Computed values

Q: What does PBEsol give for Cd4SSe2Te [P-4m2]?
A: The formation energy is -0.51 eV per atom.

Task: estimate the rev-vdW-DF2 result for Re5S6Se4 [Cm] (remark: doubtful: it includes the strain energy of another functional's geometry).
Answer: formation energy -0.35 eV per atom

Q: What does LDA give for InSn2 [C2/m]?
A: The formation energy is 0.09 eV per atom.

Q: What does r2SCAN give for V3Ge2Sn [P3m1] (remark: doubtful)?
A: The formation energy is 0.33 eV per atom.

Q: What does r2SCAN give for ZrTa2Ga4 [I4/mmm]?
A: The formation energy is -0.42 eV per atom.

Task: estimate the LDA result for Ta2NbW3C3 [P3m1].
Answer: formation energy -0.39 eV per atom

Task: estimate the r2SCAN+SOC result for LaSn2 [Fd-3m].
Answer: formation energy -0.48 eV per atom

Task: estimate the LDA result for Y4Ge2N [I4/mmm] (remark: doubtful: it includes the strain energy of another functional's geometry).
Answer: formation energy -1.23 eV per atom

Q: What does MS2 give for Ba2Zn2Al [Immm] (remark: doubtful: it includes the strain energy of another functional's geometry)?
A: The formation energy is -0.17 eV per atom.

Task: estimate the MACE-MPA-0 (machine-learned potential) result for Nb2NiAl8 [P4/mmm].
Answer: formation energy -0.35 eV per atom

Task: estimate the HSE06 result for MgInBi [F-43m].
Answer: formation energy -0.12 eV per atom

Q: What does MACE-MPA-0 (machine-learned potential) give for LiSc2O3H [Immm]?
A: The formation energy is -2.51 eV per atom.

Q: What does r2SCAN give for Al4SnO8 [C2/m]?
A: The formation energy is -2.94 eV per atom.

Q: What does BLYP give for FeMn2Pt2Ni4 [Immm] (remark: not the ground state; doubtful: it includes the strain energy of another functional's geometry)?
A: The formation energy is -0.07 eV per atom.

Q: What does rev-vdW-DF2 give for PdPtZn10 [C2/m] (remark: doubtful: it includes the strain energy of another functional's geometry)?
A: The formation energy is -0.21 eV per atom.

Task: estimate the HSE06 result for Zn3Al5 [R-3m] (remark: doubtful: it includes the strain energy of another functional's geometry).
Answer: formation energy 0.03 eV per atom

Task: estimate the r2SCAN result for CaTiIr2Ge [I-4m2].
Answer: formation energy -0.75 eV per atom

Q: What does HSE06 give for HgTl2PbBr4 [C2/m]?
A: The formation energy is -0.87 eV per atom.

Q: What does AM05+SOC give for Sn3Si7 [I-4m2] (remark: doubtful: it includes the strain energy of another functional's geometry)?
A: The formation energy is 0.13 eV per atom.

Q: What does rVV10 give for Sb2S2Se [R-3m]?
A: The formation energy is -0.30 eV per atom.

Q: What does HSE06 give for VCr2 [I4/mmm] (remark: doubtful: it includes the strain energy of another functional's geometry)?
A: The formation energy is 0.60 eV per atom.

Task: estimate the PBEsol result for LiRhSe2 [P-3m1].
Answer: formation energy -0.76 eV per atom

Q: What does PET-OMat-S (machine-learned potential) give for AgAl4Si [P4/mmm]?
A: The formation energy is 0.05 eV per atom.

Q: What does r2SCAN+D3(BJ)-ATM give for CaWO4 [P2/c]?
A: The formation energy is -2.87 eV per atom.
As measured, CaWO4 (tetragonal, I41/a) has a formation enthalpy of -1640.2 kJ/mol (298 K).

Task: estimate the PBEsol result for Ag2CdGeTe3Se [Cm].
Answer: formation energy -0.14 eV per atom

Q: What does vdW-DF3-opt1 give for KScSe2 [P-3m1]?
A: The formation energy is -1.72 eV per atom.

Q: What does BLYP give for K2S2O5 [P21/m] (remark: doubtful: it includes the strain energy of another functional's geometry)?
A: The formation energy is -1.58 eV per atom.
Experiment gives it a formation enthalpy of -1517.5 kJ/mol, or -1.7475 eV/atom (K0_1 type, 298 K).

Task: estimate the r2SCAN result for CaAgO2 [P4/mmm].
Answer: formation energy -1.63 eV per atom

Q: What does optB88-vdW give for Cs2Na3H5 [C2/m] (remark: doubtful: it includes the strain energy of another functional's geometry)?
A: The formation energy is -0.28 eV per atom.

Task: estimate the r2SCAN+D3(BJ) result for GePTe3 [R-3] (remark: doubtful: it relaxed to a cell whose proportions differ from the given one's by over 8%).
Answer: formation energy 0.08 eV per atom

Q: What does PBEsol give for Sr2Rh3Al [R-3m]?
A: The formation energy is -0.43 eV per atom.

Task: estimate the r2SCAN-L result for Ag3AuSn [Cm] (remark: doubtful: it includes the strain energy of another functional's geometry).
Answer: formation energy -0.01 eV per atom